Q: What does r2SCAN meta-GGA give for HfZrZn2Ga2 in P-3m1?
A: The electron occupation of the 5d subshell per hafnium atom is 3.4, the Hf 5d-band center vs. E_F (occupied states) is -2.44 eV, the electron occupation of the 4d subshell per zirconium atom is 3.3, the Zr 4d-band center vs. E_F (occupied states) is -2.15 eV, the electron occupation of the 3d subshell per zinc atom is 9.9 and the Zn 3d-band center vs. E_F (occupied states) is -7.80 eV.

Q: What does r2SCAN meta-GGA give for Sr2LaMg2In2 in R-3m?
A: The electron occupation of the 5p subshell per indium atom is 3.3 and the In 5p-band center vs. E_F (occupied states) is -1.54 eV.

Q: What does r2SCAN+rVV10 give for C₁₃H₁₀ClNO₂ in P-1?
A: The electron occupation of the 2p subshell per nitrogen atom is 3.7, the occupied N 2p band centre relative to the VBM is -6.29 eV, the electron occupation of the 3p subshell per chlorine atom is 5.1 and the occupied Cl 3p band centre relative to the VBM is -4.01 eV.

Q: What does r2SCAN+rVV10 give for LiSbO₂ in P2₁/c?
A: The electron occupation of the 5s subshell per antimony atom is 1.4, the occupied Sb 5s band centre relative to the VBM is -5.82 eV, the electron occupation of the 5p subshell per antimony atom is 1.7, the occupied Sb 5p band centre relative to the VBM is -2.87 eV, the electron occupation of the 2p subshell per oxygen atom is 5.1 and the occupied O 2p band centre relative to the VBM is -2.23 eV.

Q: What does r2SCAN meta-GGA give for Sc₂ZnB₆ in Pbam?
A: The electron occupation of the 3d subshell per scandium atom is 1.8, the Sc 3d-band center vs. E_F (occupied states) is -3.22 eV, the electron occupation of the 3d subshell per zinc atom is 9.9, the Zn 3d-band center vs. E_F (occupied states) is -8.08 eV, the electron occupation of the 2p subshell per boron atom is 2.7 and the B 2p-band center vs. E_F (occupied states) is -4.42 eV.

Task: estimate the r2SCAN meta-GGA result for TaNb₂Ru₅ in Pbam.
Answer: electron occupation of the 5d subshell per tantalum atom 3.7, Ta 5d-band center vs. E_F (occupied states) -3.37 eV, electron occupation of the 4d subshell per niobium atom 4.0, Nb 4d-band center vs. E_F (occupied states) -3.19 eV, electron occupation of the 4d subshell per ruthenium atom 7.3 and Ru 4d-band center vs. E_F (occupied states) -2.89 eV

Q: What does r2SCAN meta-GGA give for Sc4W2Sn3C3 in C2/c?
A: The electron occupation of the 3d subshell per scandium atom is 1.9, the Sc 3d-band center vs. E_F (occupied states) is -2.74 eV, the electron occupation of the 5d subshell per tungsten atom is 4.9, the W 5d-band center vs. E_F (occupied states) is -3.29 eV, the electron occupation of the 5s subshell per tin atom is 1.5 and the Sn 5s-band center vs. E_F (occupied states) is -7.75 eV.

Q: What does r2SCAN meta-GGA give for SrSO₄ in P2₁/c?
A: The electron occupation of the 3p subshell per sulfur atom is 1.2, the occupied S 3p band centre relative to the VBM is -5.95 eV, the electron occupation of the 2p subshell per oxygen atom is 4.9 and the occupied O 2p band centre relative to the VBM is -2.64 eV.

Q: What does r2SCAN meta-GGA give for La2IrAuGa in P21/m?
A: The electron occupation of the 5d subshell per gold atom is 9.5, the Au 5d-band center vs. E_F (occupied states) is -4.89 eV, the electron occupation of the 4s subshell per gallium atom is 1.3, the Ga 4s-band center vs. E_F (occupied states) is -6.35 eV, the electron occupation of the 4p subshell per gallium atom is 2.1 and the Ga 4p-band center vs. E_F (occupied states) is -2.82 eV.

Task: estimate the r2SCAN meta-GGA result for Sr₂Ge₂S₅ in P2₁/c.
Answer: electron occupation of the 4s subshell per germanium atom 1.3, occupied Ge 4s band centre relative to the VBM -9.16 eV, electron occupation of the 4p subshell per germanium atom 2.3, electron occupation of the 3p subshell per sulfur atom 4.9 and occupied S 3p band centre relative to the VBM -1.87 eV

Q: What does r2SCAN meta-GGA give for Hf3Pd2PtGa3 in P-6?
A: The electron occupation of the 5d subshell per hafnium atom is 2.9, the Hf 5d-band center vs. E_F (occupied states) is -2.78 eV, the electron occupation of the 4d subshell per palladium atom is 9.1, the Pd 4d-band center vs. E_F (occupied states) is -4.12 eV, the electron occupation of the 5d subshell per platinum atom is 8.8 and the Pt 5d-band center vs. E_F (occupied states) is -4.41 eV.

Q: What does r2SCAN+rVV10 give for ZrSe₃ in Cmcm?
A: The electron occupation of the 4d subshell per zirconium atom is 2.8, the electron occupation of the 4p subshell per selenium atom is 4.3 and the occupied Se 4p band centre relative to the VBM is -2.84 eV.